H_i at the (011) twin boundary in MnP-type NiSi, 0.66 nm² per solute atom | RPBE (remark: not checked against measurements) | segregation energy at the most stable site, relative to an interstitial site in bulk NiSi (negative = favourable): -0.11 eV
interstitial N at the coincidence interface of Pnma NiSi(010) with two sheets of graphene, most stable interstitial site, one solute atom per 1.13 nm², matched at 4:21 surface cells, rotated by 12.6°, graphene strained by 2.4% and 1% | r²SCAN+rVV10 (remark: not checked against measurements; an idealized interface, with no sites tried inside the graphene) | energy change on segregation from an interstitial site in bulk NiSi (negative if energetically favourable): -3.02 eV